Relaxed structures from a DFT study of a free-standing (101) film of 8 cation layers cut from polar orthorhombic (Pca21) ZrO2; polar axis c, with 1 × (O added as a peroxide) on each face per 37 Å² cell

They can include metastable forms, forms that only their symmetry keeps from distorting, and reference structures, such as a clean host or a free molecule. Many lattices were held, and may come from another functional. Learned potentials proposed many of the starting structures, and made any amorphous part.

A film (34 O and 16 Zr atoms), relaxed in r2SCAN+rVV10:
50
Lattice="5.0622 0 0 0 7.3253 0 0 0 28.6" pbc="T T F"
O 2.13 1.331 7.006
O 4.609 2.8 8.026
O 2.112 2.154 8.226
O 2.331 5.693 8.171
Zr 1.304 0.091 8.392
Zr 0.942 4.08 8.511
O 4.93 5.89 8.506
Zr 3.72 2.158 9.75
O 2.643 0.181 10.012
O 0.24 0.93 9.954
O 2.39 3.907 9.978
Zr 3.578 5.636 10.032
O 4.949 3.882 10.344
O 4.806 6.267 11.585
O 2.757 2.153 11.712
Zr 1.242 0.301 11.849
O 2.375 5.607 11.92
Zr 1.4 3.719 11.964
O 0.273 2.015 12.369
O 2.533 0.331 13.485
O 0.179 4.351 13.511
Zr 3.781 5.756 13.537
Zr 3.788 1.951 13.745
O 2.644 3.72 13.78
O 5.059 0.027 13.923
O 0.004 2.336 15.349
O 2.711 5.878 15.314
Zr 1.357 0.121 15.493
Zr 1.338 3.872 15.476
O 2.589 1.774 15.596
O 0.238 5.526 15.88
O 2.796 3.886 16.886
O 0.11 0.418 17.111
Zr 3.843 2.059 17.334
Zr 3.823 5.563 17.315
O 2.674 0.016 17.46
O 0.104 3.67 17.706
Zr 1.272 0.094 18.932
O 2.46 2.182 18.985
O 2.376 5.34 19.066
O 4.893 5.91 19.183
O 4.977 1.661 19.353
Zr 1.026 3.735 19.582
O 2.218 0.136 20.672
Zr 3.596 1.736 20.83
O 4.392 3.787 20.782
Zr 3.558 5.756 20.799
O 1.918 3.014 21.487
O 1.916 4.475 21.52
O 4.459 0.059 21.594

A film (34 O and 16 Zr atoms), relaxed in r2SCAN+rVV10:
50
Lattice="5.0622 0 0 0 7.3253 0 0 0 29.1" pbc="T T F"
O 1.86 5.775 6.978
O 4.632 2.771 7.868
O 2.883 6.356 7.869
Zr 1.249 0.181 8.33
O 2.084 2.072 8.264
Zr 1.027 3.977 8.291
O 0.148 5.789 8.716
Zr 3.636 2.262 9.649
O 2.523 4.248 9.734
O 4.971 0.702 9.863
O 2.422 0.15 10.074
Zr 3.768 5.864 10.106
O 0.009 3.733 10.207
O 2.703 2.363 11.565
O 0.057 6.019 11.64
Zr 1.327 3.924 11.832
Zr 1.267 0.368 11.854
O 2.599 5.615 11.979
O 0.257 2.046 12.232
O 2.609 0.463 13.401
O 0.06 4.189 13.479
Zr 3.826 2.138 13.631
Zr 3.848 5.779 13.639
O 0.055 0.083 13.822
O 2.569 3.772 13.796
O 0.011 2.295 15.318
O 2.593 5.961 15.29
Zr 1.318 0.253 15.438
Zr 1.303 3.906 15.459
O 2.575 1.858 15.57
O 0.064 5.555 15.663
O 2.767 3.975 16.887
O 0.087 0.393 17.076
Zr 3.835 2.086 17.248
Zr 3.814 5.69 17.249
O 2.65 0.11 17.431
O 0.114 3.725 17.526
O 2.427 2.241 18.912
Zr 1.302 0.176 18.968
O 2.324 5.455 19.021
O 4.86 5.982 19.131
O 4.949 1.714 19.311
Zr 1.09 3.812 19.358
O 2.465 0.211 20.595
Zr 3.542 2.087 20.786
O 4.763 3.884 20.771
Zr 3.521 5.587 20.753
O 2.341 3.805 21.098
O 4.496 6.801 22.016
O 4.457 0.891 22.122

A film (34 O and 16 Zr atoms), relaxed in r2SCAN+rVV10:
50
Lattice="5.0622 0 0 0 7.3253 0 0 0 30.1" pbc="T T F"
O 1.636 5.885 7.012
O 2.767 5.997 7.971
O 2.192 2.109 8.312
Zr 1.279 4.163 8.343
O 4.634 3.31 8.353
Zr 1.414 0.216 8.586
O 0.305 5.873 9.195
Zr 3.671 2.297 9.943
O 0.23 1.08 10.03
O 2.321 4.109 10.082
O 2.674 0.135 10.17
Zr 3.806 5.625 10.477
O 4.735 3.854 10.993
O 2.678 2.143 11.805
Zr 1.39 0.366 11.995
O 4.786 6.49 12.001
Zr 1.348 3.746 12.224
O 2.396 5.614 12.171
O 0.323 1.943 12.774
O 2.424 0.306 13.747
O 0.267 4.497 13.82
Zr 3.73 5.753 13.88
O 2.672 3.664 13.999
Zr 3.788 1.877 14.092
O 4.821 0.036 14.589
O 2.636 5.736 15.593
O 4.864 2.535 15.691
Zr 1.365 3.849 15.724
Zr 1.32 0.001 15.924
O 2.449 1.761 15.89
O 0.244 5.453 16.429
O 2.561 3.826 17.348
O 0.214 0.592 17.532
Zr 3.744 1.978 17.612
Zr 3.782 5.389 17.806
O 2.679 7.204 17.765
O 4.897 3.557 18.252
O 2.545 2.016 19.336
Zr 1.322 0.001 19.377
O 2.296 5.267 19.589
O 4.792 5.994 19.553
Zr 1.124 3.552 19.929
O 0.071 1.55 20.031
O 2.367 0.111 21.062
Zr 3.559 1.772 21.244
O 4.767 3.83 21.287
Zr 3.615 5.533 21.302
O 2.347 3.351 21.593
O 4.598 7.226 22.171
O 3.767 6.418 23.088

A film (34 O and 16 Zr atoms), relaxed in r2SCAN+rVV10:
50
Lattice="5.0622 0 0 0 7.3253 0 0 0 28.5" pbc="T T F"
O 4.464 1.422 7.038
O 1.965 5.834 6.988
O 4.464 2.884 7.063
Zr 1.08 4.155 7.731
Zr 1.049 0.145 7.753
O 1.878 2.119 7.769
O 4.768 5.767 7.863
Zr 3.574 2.157 8.976
O 2.457 4.228 9.227
O 2.391 0.017 9.357
O 4.93 0.553 9.486
O 5.003 3.708 9.552
Zr 3.816 5.802 9.599
O 2.701 2.217 10.886
O 0.169 5.854 11.049
Zr 1.305 0.312 11.229
Zr 1.324 3.854 11.222
O 2.641 5.588 11.426
O 0.307 2.017 11.652
O 2.618 0.426 12.833
O 0.057 4.112 12.911
Zr 3.855 2.073 13.024
O 2.555 3.67 13.147
Zr 3.881 5.714 13.068
O 0.08 0.017 13.181
O 0.025 2.21 14.71
O 2.603 5.876 14.68
Zr 1.343 0.191 14.816
Zr 1.322 3.828 14.849
O 2.578 1.811 14.985
O 0.087 5.501 15.06
O 2.797 3.913 16.277
O 0.115 0.331 16.468
Zr 3.857 2.017 16.641
Zr 3.837 5.622 16.646
O 2.675 0.038 16.814
O 0.147 3.653 16.908
Zr 1.322 0.108 18.35
O 2.446 2.171 18.301
O 2.341 5.387 18.412
O 4.878 5.913 18.522
O 4.969 1.647 18.702
Zr 1.107 3.741 18.749
O 2.483 0.143 19.982
Zr 3.536 5.519 20.145
Zr 3.559 2.017 20.175
O 4.778 3.816 20.159
O 2.356 3.735 20.488
O 4.507 6.731 21.411
O 4.47 0.822 21.512
